Calculated properties

1. A15 V3Pt (space group Pm-3n), Mo substituting for V, 1 in 24: MACE-MPA-0 (machine-learned potential) energy of substitution 0.33 eV
2. Hf₆IrSb₂ (space group P31m, No. 157), lead incorporated on the antimony sublattice, 1 in 6: r2SCAN+SOC (remark: doubtful: it includes the strain energy of another functional's geometry) energy of substitution 1.29 eV
3. LaPt4Ga6 (space group P-6m2), Au substituting for Pt (8-fold site), 1 in 12: DFT-r2SCAN energy of substitution 1.00 eV
4. chalcopyrite AgInS₂, yttrium incorporated on the silver sublattice, 1 in 8: vdW-DF3-opt1 (remark: doubtful: it includes the strain energy of another functional's geometry) energy of substitution -1.85 eV
5. SrAuSi (space group P-3m1), Ca substituting for Sr, 1 in 18: DFT-r2SCAN energy of substitution 0.09 eV
6. BaPtZn (space group P6₃/mmc, No. 194), rubidium incorporated on the barium sublattice, 1 in 8: DFT-r2SCAN energy of substitution 1.52 eV
7. Ti₆TaSiC₄ (space group P-6m2, No. 187), scandium incorporated on the tantalum sublattice, 1 in 4: MS-B86bl (remark: doubtful: it includes the strain energy of another functional's geometry) energy of substitution -0.07 eV
8. fergusonite YNbO₄ (space group C2/c, No. 15), strontium incorporated on the yttrium sublattice, 1 in 8: r2SCAN+D3(BJ) (remark: doubtful: it includes the strain energy of another functional's geometry) energy of substitution 4.86 eV
9. D022 NbAl3 (space group I4/mmm), Sn substituting for Al (site 1 of 2), 1 in 27: SCAN+rVV10 (remark: doubtful: it includes the strain energy of another functional's geometry) energy of substitution 1.24 eV
10. Ti₂Mo₃Si₄ (space group P2₁/c, No. 14), aluminum incorporated on the silicon sublattice (next to 4 Mo, 1 Si and 4 Ti), 1 in 16: DFT-HSE06 energy of substitution 0.65 eV
11. Pt3In2 (space group P63/mmc), Ag substituting for Pt, 1 in 24: optB88-vdW (remark: doubtful: it includes the strain energy of another functional's geometry) energy of substitution 0.73 eV
12. Zr3FeSi3 (space group C2/m), Co substituting for Fe, 1 in 6: AM05 (remark: doubtful: it includes the strain energy of another functional's geometry) energy of substitution -0.23 eV
13. Mo₅B₃ (space group Fmmm, No. 69), sulfur incorporated on the boron sublattice (10-fold site), 1 in 12: DFT-PBEsol energy of substitution 0.57 eV
14. Mg₃Au₂Ag₂ (space group C2/m, No. 12), calcium incorporated on the magnesium sublattice (next to 2 Ag, 6 Au and 6 Mg), 1 in 12: DFT-PBEsol energy of substitution 0.11 eV
15. Pt3ZrTeSe7 (space group P3m1), P substituting for Se (site 7 of 7), 1 in 21: HSE06+D3(BJ) energy of substitution 0.07 eV
16. Ba₃Sr₂In₄ (space group P-3m1, No. 164), potassium incorporated on the strontium sublattice, 1 in 8: r2SCAN+SOC (remark: doubtful: it includes the strain energy of another functional's geometry) energy of substitution 0.90 eV
17. MoSi₂C₃ (space group P6₃mc, No. 186), nitrogen incorporated on the carbon sublattice (next to 3 Mo and 1 Si), 1 in 24: OFR2 (remark: doubtful: it includes the strain energy of another functional's geometry) energy of substitution -1.50 eV
18. Cs₂PtP₂ (space group C2/c, No. 15), arsenic incorporated on the phosphorus sublattice, 1 in 12: DFT-PBEsol energy of substitution 0.15 eV
19. CsGaSe₂ (space group C2/c, No. 15), indium incorporated on the gallium sublattice, 1 in 8: MS0 (remark: doubtful: it includes the strain energy of another functional's geometry) energy of substitution 0.31 eV
20. In₅Ga₂AlN₈ (space group P3m1, No. 156), oxygen incorporated on the nitrogen sublattice (site 2 of 8), 1 in 24: DFT-HSE06 (remark: doubtful: it includes the strain energy of another functional's geometry) energy of substitution -2.06 eV
21. Na₄AgCl₅ (space group C2/m, No. 12), tellurium incorporated on the chlorine sublattice (site 2 of 3), 1 in 15: optB88-vdW (remark: doubtful: it includes the strain energy of another functional's geometry) energy of substitution 4.18 eV
22. Ti₃IrRh₂ (space group P4/mmm, No. 123), magnesium incorporated on the titanium sublattice (next to 4 Ir, 4 Rh and 4 Ti), 1 in 12: MACE-MPA-0 (machine-learned potential) energy of substitution 0.23 eV
23. AuAg₄Ga (space group Amm2, No. 38), tin incorporated on the gallium sublattice, 1 in 6: r2SCAN+SOC (remark: doubtful: it includes the strain energy of another functional's geometry) energy of substitution 0.28 eV
24. SnSi3 (space group P-4m2), Bi substituting for Sn (site 2 of 2), 1 in 6: BEEF-vdW energy of substitution 1.11 eV
25. W₂Mo₂STe₇ (space group P3m1, No. 156), chromium incorporated on the tungsten sublattice (next to 6 Te), 1 in 6: optPBE-vdW (remark: doubtful: it includes the strain energy of another functional's geometry) energy of substitution 0.03 eV
26. Ga4SeS3 (space group P-6m2), Al substituting for Ga (site 3 of 4), 1 in 32: DFT (LDA) (remark: doubtful: it includes the strain energy of another functional's geometry) energy of substitution -0.53 eV
27. Si7C4Ge3 (space group P1), P substituting for C (site 1 of 4), 1 in 8: MACE-MPA-0 (machine-learned potential) (remark: doubtful: it relaxed to a cell whose proportions differ from the given one's by over 8%) energy of substitution 0.10 eV
28. Mn₆CN₂ (space group P-31m, No. 162), sulfur incorporated on the nitrogen sublattice, 1 in 6: DFT-r2SCAN energy of substitution 1.19 eV
29. Cd₃HgZnS₅ (space group P1, No. 1), copper incorporated on the cadmium sublattice (site 1 of 3), 1 in 9: vdW-DF-C09 (remark: doubtful: it includes the strain energy of another functional's geometry) energy of substitution 1.43 eV
30. Mg₃Y₃Ir₂Zn (space group P31m, No. 157), zirconium incorporated on the yttrium sublattice, 1 in 9: DFT (LDA) (remark: doubtful: it includes the strain energy of another functional's geometry) energy of substitution 0.39 eV
31. Ti₅In₃ (space group Cmmm, No. 65), gallium incorporated on the indium sublattice (next to 4 In and 8 Ti), 1 in 12: DFT-PBEsol energy of substitution -0.36 eV
32. ScTiIrCo (space group F-43m, No. 216), tungsten incorporated on the titanium sublattice, 1 in 8: DFT-r2SCAN energy of substitution 1.89 eV